Simulation summary

Calculations on an H atom (neighbours Ga at 1.58 Å (which has 4 O), Ga at 2.20 Å (4 O); nearest O at 2.39 and 2.66 Å) at an O vacancy with one H 3.5 Å away (charge -1; as H on metal; the missing O was bonded to 1 In and 2 Ga; the metals nearest to the vacant site are In at 1.5 Å, Ga at 1.7 Å, In at 2.6 Å, Ga at 2.9 Å and Ga at 3.2 Å) in amorphous In-Ga-Zn-O (In:Ga:Zn = 1:2:1) with LAK on r2SCAN geometries (remark: such values missed their lab check, which had only other elements; a learned potential made the glass; metals trap two of the electrons, and in HSE06 such forms are almost never as stable as charge +1) yield a ²H QCC (C_Q) of 0.082 MHz and an asymmetry parameter of the nuclear quadrupole interaction of 0.05.
Calculations on an H atom (neighbours Zn at 1.68 Å (which has 3 O), Zn at 1.73 Å (3 O); nearest O at 2.53 and 2.75 Å) at an O vacancy holding one H (charge -1; as H on metal; the missing O was bonded to 4 Zn; nearest metals Zn at 1.6 Å, Zn at 1.7 Å, Zn at 1.7 Å, Zn at 2.2 Å and Zn at 3.5 Å) in amorphous Ga-Zn oxide (Ga:Zn = 1:5) with DFT-r2SCAN (remark: such values missed their lab check, which had only other elements; a learned potential made the glass; metals trap two of the electrons, and in HSE06 such forms are almost never as stable as charge +1) yield a ²H QCC (C_Q) of -0.039 MHz and an asymmetry parameter of the nuclear quadrupole interaction of 0.65.
With DFT-r2SCAN, we obtain for an H atom (of a hydroxyl; nearest O at 0.986 and 1.75 Å; its O has Ga at 1.86 Å (which has 4 O), Zn at 1.97 Å (4 O)) at interstitial H (charge +1; as a hydroxyl; nearest metals Ga at 2.4 Å, Zn at 2.4 Å, Ga at 2.7 Å, Ga at 2.7 Å and Zn at 2.9 Å) in amorphous ternary oxide containing gallium and zinc in a mole ratio of 1 to 1 (remark: such values missed their lab check, which had only other elements; a learned potential made the glass; includes a lasting rearrangement of the glass) a ²H QCC (C_Q) of 0.227 MHz and an asymmetry parameter of the nuclear quadrupole interaction of 0.11.
With LAK on r2SCAN geometries, we obtain for an H atom (neighbours In at 1.91 Å (which has 5 O), In at 2.08 Å (5 O); nearest O at 2.65 and 2.69 Å) at an O vacancy holding one H (charge +1; as H on metal; the missing O was bonded to 4 In; nearest metals In at 2.1 Å, In at 2.1 Å, In at 2.4 Å, In at 2.5 Å and In at 3.5 Å) in In2O3 with an amorphous structure (remark: such values missed their lab check, which had only other elements; a learned potential made the glass) a ²H QCC (C_Q) of 0.033 MHz and an asymmetry parameter of the nuclear quadrupole interaction of 0.63.
With DFT-r2SCAN, we obtain for an H atom (neighbours In at 1.85 Å (which has 5 O), In at 1.97 Å (4 O); nearest O at 2.83 and 2.89 Å) at an O vacancy holding one H (charge -1; as H on metal; the missing O was bonded to 3 In and 1 Ga; nearest metals In at 2.1 Å, In at 2.2 Å, Ga at 2.5 Å, In at 2.7 Å and In at 3.6 Å) in amorphous ternary oxide containing indium and gallium in a mole ratio of 3 to 1 (remark: such values missed their lab check, which had only other elements; a learned potential made the glass; it may ionize in a larger cell; metals trap two of the electrons, and in HSE06 such forms are almost never as stable as charge +1) a ²H QCC (C_Q) of 0.064 MHz and an asymmetry parameter of the nuclear quadrupole interaction of 0.13.
Calculations on an H atom (neighbours Ga at 1.57 Å (which has 4 O); nearest O at 2.50 and 2.64 Å) at interstitial H (charge -1; as H on metal; nearest metals Ga at 1.6 Å, Ga at 2.5 Å, Ga at 3.0 Å, Ga at 3.2 Å and Ga at 3.3 Å) in Ga2O3 with an amorphous structure with LAK on r2SCAN geometries (remark: such values missed their lab check, which had only other elements; a learned potential made the glass; usually not the lowest form at this charge; includes a lasting rearrangement of the glass) yield a ²H QCC (C_Q) of 0.076 MHz and an asymmetry parameter of the nuclear quadrupole interaction of 0.02.
Calculations on an H atom (neighbours Ga at 1.58 Å (which has 4 O); nearest O at 2.56 and 2.73 Å) at an O vacancy holding two H (charge +2; as one H on metal and a hydroxyl; the missing O was bonded to 3 Ga; nearest metals Ga at 1.9 Å, Ga at 2.2 Å, Ga at 2.3 Å, In at 3.5 Å and Ga at 3.7 Å) in amorphous ternary oxide containing indium and gallium in a mole ratio of 1 to 5 with LAK on r2SCAN geometries (remark: such values missed their lab check, which had only other elements; a learned potential made the glass) yield a ²H QCC (C_Q) of 0.086 MHz and an asymmetry parameter of the nuclear quadrupole interaction of 0.07.
With LAK on r2SCAN geometries, we obtain for an H atom (of a hydroxyl; nearest O at 0.976 and 2.65 Å; its O has Ga at 2.01 Å (which has 5 O), Zn at 2.02 Å (5 O), Ga at 2.21 Å (5 O); H at 1.83 Å) at two interstitial H from a split H2 (charge 0; as one H on metal and a hydroxyl; the metals nearest to either H are Zn at 1.6 Å, Ga at 2.4 Å, Zn at 2.5 Å, Ga at 2.6 Å and Zn at 2.7 Å) in amorphous InGaZnO4 of low density (5.53 g/cm³) (remark: such values missed their lab check, which had only other elements; a learned potential made the glass) a ²H QCC (C_Q) of 0.267 MHz and an asymmetry parameter of the nuclear quadrupole interaction of 0.02.
With HSE06 on r2SCAN geometries, we obtain for an H atom (neighbours Zn at 1.69 Å (which has 3 O), Zn at 1.81 Å (3 O), Zn at 1.84 Å (3 O); nearest O at 2.67 and 2.75 Å) at an O vacancy holding one H (charge +1; as H on metal; the missing O was bonded to 1 In and 3 Zn; nearest metals Zn at 1.8 Å, Zn at 1.8 Å, Zn at 2.0 Å, In at 2.4 Å and Ga at 3.6 Å) in amorphous In-Ga-Zn-O (In:Ga:Zn = 1:1:4) (remark: such values missed their lab check, which had only other elements; a learned potential made the glass; the sign means little, as η is near 1) a ²H QCC (C_Q) of -0.046 MHz and an asymmetry parameter of the nuclear quadrupole interaction of 0.98.
Calculations on an H atom (of a hydroxyl; nearest O at 1.048 and 1.36 Å; its O has Zn at 1.97 Å (which has 3 O), In at 2.13 Å (6 O), In at 2.36 Å (6 O)) at interstitial H (charge -1; as a hydroxyl; nearest metals Zn at 2.4 Å, In at 2.6 Å, In at 2.6 Å, In at 2.7 Å and In at 2.9 Å) in amorphous ternary oxide containing indium and zinc in a mole ratio of 5 to 1 with LAK on r2SCAN geometries (remark: such values missed their lab check, which had only other elements; a learned potential made the glass; metals trap two of the electrons, and in HSE06 such forms are almost never as stable as charge +1; includes a lasting rearrangement of the glass) yield a ²H QCC (C_Q) of 0.096 MHz and an asymmetry parameter of the nuclear quadrupole interaction of 0.16.
Calculations on an H atom (of a hydroxyl; nearest O at 0.979 and 1.97 Å; its O has Ga at 2.07 Å (which has 4 O), In at 2.20 Å (6 O), In at 2.26 Å (7 O)) at interstitial H (charge -1; as a hydroxyl; nearest metals Ga at 2.6 Å, Ga at 2.6 Å, In at 2.6 Å, Ga at 2.6 Å and In at 2.7 Å) in amorphous In-Ga-Zn oxide (In:Ga:Zn = 3:2:1) with HSE06 on r2SCAN geometries (remark: such values missed their lab check, which had only other elements; a learned potential made the glass; it may ionize in a larger cell; metals trap two of the electrons, and in HSE06 such forms are almost never as stable as charge +1) yield a ²H QCC (C_Q) of 0.256 MHz and an asymmetry parameter of the nuclear quadrupole interaction of 0.04.
Calculations on an H atom (of a hydroxyl; nearest O at 0.975 and 2.02 Å; its O has Zn at 1.96 Å (which has 4 O), In at 2.30 Å (6 O), In at 2.30 Å (5 O)) at interstitial H (charge +1; as a hydroxyl; nearest metals In at 2.6 Å, Zn at 2.6 Å, In at 2.7 Å, In at 2.7 Å and In at 3.0 Å) in amorphous ternary oxide containing indium and zinc in a mole ratio of 2 to 1 with HSE06 on r2SCAN geometries (remark: such values missed their lab check, which had only other elements; a learned potential made the glass; includes a lasting rearrangement of the glass) yield a ²H QCC (C_Q) of 0.268 MHz and an asymmetry parameter of the nuclear quadrupole interaction of 0.04.
Calculations on an H atom (neighbours Zn at 1.71 Å (which has 3 O), Zn at 1.79 Å (4 O), In at 2.32 Å (5 O); nearest O at 2.61 and 2.64 Å) at an O vacancy holding one H (charge +1; as H on metal; the missing O was bonded to 1 In, 1 Ga and 2 Zn; nearest metals Zn at 1.9 Å, Zn at 1.9 Å, In at 2.2 Å, Ga at 2.5 Å and Ga at 3.6 Å) in amorphous In-Ga-Zn oxide (In:Ga:Zn = 1:4:1) with DFT-r2SCAN (remark: such values missed their lab check, which had only other elements; a learned potential made the glass) yield a ²H QCC (C_Q) of -0.038 MHz and an asymmetry parameter of the nuclear quadrupole interaction of 0.40.
Calculations on an H atom (neighbours Ga at 1.69 Å (which has 4 O), Zn at 1.72 Å (2 O); nearest O at 2.44 and 2.51 Å) at an O vacancy with one H 2.4 Å away (charge -1; as H on metal; the missing O was bonded to 1 In, 1 Ga and 2 Zn; the metals nearest to the vacant site are Zn at 1.5 Å, Zn at 1.6 Å, In at 2.0 Å, Ga at 3.0 Å and Ga at 3.6 Å) in amorphous In-Ga-Zn-O (In:Ga:Zn = 1:1:2) with HSE06 on r2SCAN geometries (remark: such values missed their lab check, which had only other elements; a learned potential made the glass; it may ionize in a larger cell; metals trap two of the electrons, and in HSE06 such forms are almost never as stable as charge +1; includes a lasting rearrangement of the glass) yield a ²H QCC (C_Q) of 0.072 MHz and an asymmetry parameter of the nuclear quadrupole interaction of 0.22.
Calculations on an H atom (neighbours Ga at 1.56 Å (which has 3 O); nearest O at 2.58 and 2.69 Å) at interstitial H (charge -1; as H on metal; nearest metals Ga at 1.6 Å, Ga at 2.4 Å, Zn at 3.0 Å, Zn at 3.2 Å and Zn at 3.3 Å) in amorphous ternary oxide containing gallium and zinc in a mole ratio of 1 to 2 with HSE06 on r2SCAN geometries (remark: such values missed their lab check, which had only other elements; a learned potential made the glass; usually not the lowest form at this charge; includes a lasting rearrangement of the glass) yield a ²H QCC (C_Q) of 0.077 MHz and an asymmetry parameter of the nuclear quadrupole interaction of 0.08.
With HSE06 on r2SCAN geometries, we obtain for an H atom (neighbours Ga at 1.75 Å (which has 4 O), In at 1.77 Å (4 O); nearest O at 2.40 and 2.52 Å) at interstitial H (charge -1; as H on metal; nearest metals Ga at 1.7 Å, In at 1.8 Å, Zn at 3.0 Å, In at 3.0 Å and Zn at 3.1 Å) in amorphous In-Ga-Zn-O (In:Ga:Zn = 2:1:2) (remark: such values missed their lab check, which had only other elements; a learned potential made the glass; usually not the lowest form at this charge; includes a lasting rearrangement of the glass) a ²H QCC (C_Q) of 0.087 MHz and an asymmetry parameter of the nuclear quadrupole interaction of 0.14.
Calculations on an H atom (of a hydroxyl; nearest O at 1.007 and 1.63 Å; its O has Zn at 2.02 Å (which has 5 O), In at 2.17 Å (5 O), In at 2.54 Å (6 O)) at interstitial H (charge -1; as a hydroxyl; nearest metals Zn at 2.3 Å, In at 2.6 Å, Ga at 2.8 Å, In at 2.9 Å and Zn at 3.0 Å) in amorphous In-Ga-Zn-O (In:Ga:Zn = 5:1:3) with LAK on r2SCAN geometries (remark: such values missed their lab check, which had only other elements; a learned potential made the glass; it may ionize in a larger cell; metals trap two of the electrons, and in HSE06 such forms are almost never as stable as charge +1) yield a ²H QCC (C_Q) of 0.176 MHz and an asymmetry parameter of the nuclear quadrupole interaction of 0.05.
Calculations on an H atom (neighbours In at 1.81 Å (which has 5 O), Ga at 1.89 Å (4 O); nearest O at 2.46 and 2.49 Å) at interstitial H (charge -1; as H on metal; nearest metals In at 1.8 Å, Ga at 1.9 Å, Ga at 2.6 Å, In at 2.7 Å and Ga at 3.2 Å) in amorphous ternary oxide containing indium and gallium in a mole ratio of 1 to 2 with HSE06 on r2SCAN geometries (remark: such values missed their lab check, which had only other elements; a learned potential made the glass; usually not the lowest form at this charge) yield a ²H QCC (C_Q) of 0.053 MHz and an asymmetry parameter of the nuclear quadrupole interaction of 0.51.